DFT results

Mn₂FeGa (F-43m, no. 216), -1% biaxial strain in the (001) plane | PBEsol+DMFT | largest lasting moment of a d shell in the paramagnet: 2.898 μB | largest instantaneous moment of a d shell: 3.223 μB
Fe4Al3 (I4/mmm), +3% uniaxial strain along [001] | PBEsol+DMFT | largest lasting moment of a d shell in the paramagnet: 1.523 μB | largest instantaneous moment of a d shell: 2.197 μB | mass enhancement of the quasiparticles: 3.611
LaCoZn (P-6m2, no. 187), on the lattice of LaIrZn | PBEsol+DMFT | largest lasting moment of a d shell in the paramagnet: 0.568 μB | largest instantaneous moment of a d shell: 1.512 μB | mass enhancement of the quasiparticles: 1.681
Ca2ScRuO6 (Fm-3m) | PBEsol+DMFT (remark: not the ground state) | largest lasting moment of a d shell in the paramagnet: 2.284 μB | largest instantaneous moment of a d shell: 2.610 μB
LaCoP (I4₁md, no. 109), -0.8% biaxial strain in the (001) plane | PBEsol+DMFT | largest lasting moment of a d shell in the paramagnet: 0.353 μB | largest instantaneous moment of a d shell: 1.455 μB | mass enhancement of the quasiparticles: 1.471
Sr₂Ni₃ (Immm, no. 71) | PBEsol+DMFT | largest lasting moment of a d shell in the paramagnet: 0.129 μB | largest instantaneous moment of a d shell: 0.943 μB | mass enhancement of the quasiparticles: 1.521
TiAl5 (C2/m) | PBEsol+DMFT | largest lasting moment of a d shell in the paramagnet: 0.315 μB | largest instantaneous moment of a d shell: 1.701 μB | mass enhancement of the quasiparticles: 1.166
Zr₂VZn (P4/mmm, no. 123) | PBEsol+DMFT | largest lasting moment of a d shell in the paramagnet: 1.601 μB | largest instantaneous moment of a d shell: 2.378 μB | mass enhancement of the quasiparticles: 2.436
TiCo₅ (P-62m, no. 189) | PBEsol+DMFT | largest lasting moment of a d shell in the paramagnet: 0.489 μB | largest instantaneous moment of a d shell: 1.618 μB | mass enhancement of the quasiparticles: 1.772
Zr₃Ti₃Ge₂Si (P-62m, no. 189) | PBEsol+DMFT | largest lasting moment of a d shell in the paramagnet: 0.139 μB | largest instantaneous moment of a d shell: 1.633 μB | mass enhancement of the quasiparticles: 1.110
WTiCN (R3m, no. 160), at 7.5 GPa | PBEsol+DMFT | largest lasting moment of a d shell in the paramagnet: 0.073 μB | largest instantaneous moment of a d shell: 1.491 μB | mass enhancement of the quasiparticles: 1.047
Mn4Fe2GeSi (P-4m2), at 4 GPa | PBEsol+DMFT | largest lasting moment of a d shell in the paramagnet: 2.623 μB | largest instantaneous moment of a d shell: 2.988 μB
Hf₂ZrTiN₂ (Amm2, no. 38) | PBEsol+DMFT | largest lasting moment of a d shell in the paramagnet: 0.083 μB | largest instantaneous moment of a d shell: 1.493 μB | mass enhancement of the quasiparticles: 1.052
SrCr2C2 (I4/mmm), -1% biaxial strain in the (001) plane | PBEsol+DMFT | largest lasting moment of a d shell in the paramagnet: 0.570 μB | largest instantaneous moment of a d shell: 1.956 μB | mass enhancement of the quasiparticles: 1.494
Lu₂Mn₃NiGe₄ (C222, no. 21) | PBEsol+DMFT | largest lasting moment of a d shell in the paramagnet: 2.285 μB | largest instantaneous moment of a d shell: 2.798 μB
YRuGa₅ (P4/mmm, no. 123) | PBEsol+DMFT | largest lasting moment of a d shell in the paramagnet: 0.038 μB | largest instantaneous moment of a d shell: 1.427 μB | mass enhancement of the quasiparticles: 1.047
Ti₄CN₃ (Amm2, no. 38) | PBEsol+DMFT | largest lasting moment of a d shell in the paramagnet: 0.201 μB | largest instantaneous moment of a d shell: 1.462 μB | mass enhancement of the quasiparticles: 1.241
MnFe₂Pd₃ (P4/mmm, no. 123) | PBEsol+DMFT (remark: not the ground state) | largest lasting moment of a d shell in the paramagnet: 3.819 μB | largest instantaneous moment of a d shell: 3.925 μB
hexagonal MnCoGe (P63/mmc), +0.8% biaxial strain in the (10-10) plane | PBEsol+DMFT | largest lasting moment of a d shell in the paramagnet: 3.183 μB | largest instantaneous moment of a d shell: 3.412 μB
Zr₂MoAu (P4/mmm, no. 123), +2.25% shear strain between [100] and [001] | PBEsol+DMFT | largest lasting moment of a d shell in the paramagnet: 0.021 μB | largest instantaneous moment of a d shell: 1.704 μB | mass enhancement of the quasiparticles: 1.037
Sc2RuP (Amm2) | PBEsol+DMFT | largest lasting moment of a d shell in the paramagnet: 0.089 μB | largest instantaneous moment of a d shell: 1.445 μB | mass enhancement of the quasiparticles: 1.055
VWSe3Te (P3m1) | PBEsol+DMFT | largest lasting moment of a d shell in the paramagnet: 0.678 μB | largest instantaneous moment of a d shell: 1.946 μB | mass enhancement of the quasiparticles: 1.646
Ti₄HfC₄ (I4/m, no. 87) | PBEsol+DMFT | largest lasting moment of a d shell in the paramagnet: 0.045 μB | largest instantaneous moment of a d shell: 1.509 μB | mass enhancement of the quasiparticles: 1.070
MgYNi₂Bi₂ (P-3m1, no. 164) | PBEsol+DMFT | largest lasting moment of a d shell in the paramagnet: 0.070 μB | largest instantaneous moment of a d shell: 0.892 μB | mass enhancement of the quasiparticles: 1.212